[PET-OMat-S (machine-learned potential)] triclinic Ag₅Zn₂ (P1̄, #2): bulk modulus = 88 GPa
[r²SCAN+rVV10] tetragonal Ag₈Ni (I4/mmm, #139): N(E) within ~0.2 eV of E_F = 0.312 states/eV per atom
[GAM] FrAg2CuSe2 (C2/m): calculated min. direct gap = 1.698 eV
[HSE06+D3] monoclinic InGaCl₆ (C2, #5): bulk modulus = 15 GPa
[LDA] tetragonal NbPt₃ (I4/mmm, #139), +1.2% isotropic strain within the (001) plane: average v_F = 4.423 10⁵ m/s
[GGA-PBEsol] tetragonal Mn₂Ni₄SiGe (P4/mmm, #123): v_t (polycrystal) = 2.120 km/s, θ_D^el = 318.4 K
[HSE06] YAuTe2 (P-3m1), on the lattice of YAgTe2: calculated electronic band gap = 0.39 eV
[GGA-PBEsol] tetragonal Fe₃GaAl₂ (P4/mmm, #123): formation enthalpy = -0.29 eV atom⁻¹
[HSE06] antifluorite Mg₂Ge, -1% axial strain in the [001] direction: calculated electronic band gap = 0.46 eV [experiment: unstrained Mg2Ge (Fm-3m): band gap = 0.57 eV (0 K, indirect)]
[r²SCAN] simple hexagonal Si (P6/mmm, #191), initial space group Cmcm (remark: doubtful: differences from other cells or methods may come from unequal k-meshes, smearings or other settings): R(589 nm) = 60.27 %, refractive index at 589 nm = 3.143, optical constant k at λ = 589 nm = 3.805 [experiment: Si (Fd-3m): refractive index = 3.5 (at 1300 nm)]
[GGA-PBEsol] LaZrNO2 (I212121): volume per atom = 13.9 Å^3/atom
[GGA-PBEsol] cubic CdAl₇ (Fm3̄m, #225): lowest optical-branch frequency at the BZ center (negative for an imaginary mode) = 71.15 1/cm